DFT results

Si₂P₂S(010) slab (Cmc2₁), 9.4 Å thick film | GGA-PBEsol | surface energy γ 0.74 J/m²